Simulation summary

Calculations on the neutral Vac_Sc defect in IrSc3Y3Te2 (space group No. 157) (27-atom supercell, elemental reference states) with PET-OMAD-S (machine-learned potential) yield a formation enthalpy of 1.44 eV. With DFT-PBEsol, we obtain for the neutral Ca_Zr defect in Ir2ZrCa (space group No. 123) (32-atom supercell, elemental reference states) a formation enthalpy of 2.23 eV. With DFT-HSE06, we obtain for the neutral Si_Pd defect in PdHfSi (space group No. 62) (24-atom supercell, elemental reference states) (remark: doubtful: it includes the strain energy of another functional's geometry) a formation enthalpy of 2.33 eV. Calculations on the neutral Ga_Mg defect (12-fold site) in Ga2CuMg6 (space group No. 189) (27-atom supercell, elemental reference states) with PET-MAD-S 1.6 (machine-learned potential) yield a formation enthalpy of -0.10 eV. With r2SCAN+D3(BJ)-ATM, we obtain for the neutral Vac_Ti defect in Cu2TiSb (space group No. 123) (32-atom supercell, elemental reference states) a formation enthalpy of 1.53 eV. Calculations on the neutral O_i defect in gold (space group No. 166) (27-atom supercell, elemental reference states) with SOGGA (remark: doubtful: it includes the strain energy of another functional's geometry) yield a formation enthalpy of 1.26 eV. Calculations on the neutral Vac_Si defect (8-fold site) in Co6TiSi5 (space group No. 10) (48-atom supercell, elemental reference states) with DFT-HSE06 (remark: doubtful: it includes the strain energy of another functional's geometry) yield a formation enthalpy of 0.60 eV. Calculations on the neutral Zn_Ti defect (site 1 of 3) in ZnRu6Ti5 (space group No. 71) (24-atom supercell, elemental reference states) with PET-OMat-S (machine-learned potential) yield a formation enthalpy of 1.79 eV. Calculations on the neutral Vac_Au defect (9-fold site) in Ga2Au6Sr (space group No. 12) (36-atom supercell, elemental reference states) with PET-OMat-S (machine-learned potential) yield a formation enthalpy of 0.62 eV. Calculations on a neutral Al vacancy in CaPt3Al2 (space group P6/mmm) (36-atom cell, from the pure elements) with DFT-PBEsol yield a formation enthalpy of 2.57 eV. With DFT-PBEsol, we obtain for the neutral Vac_Ni defect (next to 12 Ni) in Ni3Co (space group No. 187) (Ni-rich case, periodic cell with 36 atoms) a formation enthalpy of 1.72 eV. With MACE-MPA-0 (machine-learned potential), we obtain for the neutral W_Cr defect in AlCr4W (space group No. 216) (24-atom supercell, elemental reference states) a formation enthalpy of 0.95 eV. With r2SCAN+D4, we obtain for a neutral Cu interstitial in Na3HgF6 (space group R3) (30-atom cell, from the pure elements) a formation enthalpy of -5.53 eV. With PET-MAD-S 1.6 (machine-learned potential), we obtain for the neutral Vac_In defect in InPd3Mg4 (space group No. 123) (32-atom supercell, elemental reference states) a formation enthalpy of 0.71 eV. With OFR2, we obtain for the neutral B_i defect in Co3Ta4 (space group No. 191) (Co-rich case, periodic cell with 28 atoms) (remark: doubtful: it includes the strain energy of another functional's geometry) a formation enthalpy of 0.23 eV. With DFT-r2SCAN, we obtain for the neutral Vac_Ga defect in Ga2Zn2Ca2Ba (space group No. 166) (28-atom supercell, elemental reference states) a formation enthalpy of 1.63 eV. With PET-OMAD-S (machine-learned potential), we obtain for the neutral C_Al defect in 211 MAX phase vanadium aluminum carbide (32-atom supercell, elemental reference states) a formation enthalpy of 4.10 eV. With r2SCAN+D3(BJ)-ATM, we obtain for the neutral Vac_N defect (site 1 of 4) in ordered Hf2.5Zr0.5N2O3 (space group No. 8) (32-atom supercell, elemental reference states) a formation enthalpy of 5.10 eV. Calculations on the neutral Vac_Cd defect in FeCd4OSe4 (space group No. 82) (30-atom supercell, elemental reference states) with r2SCAN+rVV10 (remark: doubtful: it includes the strain energy of another functional's geometry) yield a formation enthalpy of 1.82 eV. Calculations on the neutral Vac_Cu defect in Cu4AuRh (space group No. 216) (24-atom supercell, elemental reference states) with DFT-r2SCAN yield a formation enthalpy of 0.48 eV. With r2SCAN+rVV10, we obtain for the neutral Ga_i defect in Ga8ZnNi6 (space group No. 148) (30-atom supercell, elemental reference states) a formation enthalpy of 0.57 eV. With DFT-PBEsol, we obtain for the neutral Vac_Ga defect in Ga3Co2Ti3 (space group No. 157) (24-atom supercell, elemental reference states) a formation enthalpy of 2.70 eV. With r2SCAN+rVV10+SOC, we obtain for the neutral Vac_Zr defect (site 4 of 5) in Al3Zr12Sc (space group No. 123) (32-atom supercell, elemental reference states) (remark: doubtful: it includes the strain energy of another functional's geometry) a formation enthalpy of 2.42 eV. With DFT-r2SCAN, we obtain for the neutral Vac_Ti defect (site 2 of 2) in MoTiSiC3 (space group No. 156) (48-atom supercell, elemental reference states) a formation enthalpy of 5.36 eV. Calculations on the neutral Vac_Fe defect in Fe4HfGe2 (space group No. 136) (28-atom supercell, elemental reference states) with PET-OMat-S (machine-learned potential) yield a formation enthalpy of 0.97 eV. Calculations on the neutral Sb_i defect in CrZr10Sb4As (space group No. 5) (32-atom supercell, elemental reference states) with r2SCAN+SOC (remark: doubtful: it includes the strain energy of another functional's geometry) yield a formation enthalpy of 2.20 eV. With WC, we obtain for a neutral vanadium-on-Ta antisite defect in VTaSi (space group No. 189) (27-atom supercell, elemental reference states) (remark: doubtful: it includes the strain energy of another functional's geometry) a formation enthalpy of 0.59 eV. With r2SCAN+rVV10, we obtain for the neutral Vac_F defect in SnMn2F6 (space group No. 162) (27-atom supercell, elemental reference states) a formation enthalpy of 5.24 eV. Calculations on the neutral Vac_S defect (next to 2 Hf and 1 Zr) in ordered Hf0.75Zr0.25S0.5Se1.5 (space group No. 8) (36-atom supercell, elemental reference states) with r2SCAN+D3(BJ) yield a formation enthalpy of 4.11 eV. Calculations on the neutral Vac_Ta defect (site 1 of 2) in NbTaHfC3 (space group No. 156) (48-atom supercell, elemental reference states) with DFT-PBEsol yield a formation enthalpy of 5.70 eV. With DFT-HSE06, we obtain for the neutral Vac_Te defect (3-fold site) in NiCa2Te4O10Cl2 (space group No. 2) (38-atom supercell, elemental reference states) (remark: doubtful: it includes the strain energy of another functional's geometry) a formation enthalpy of 7.67 eV. With PET-OMAD-S (machine-learned potential), we obtain for the neutral N_i defect in Ag3Au (space group No. 139) (Au-rich case, periodic cell with 32 atoms) a formation enthalpy of 3.48 eV.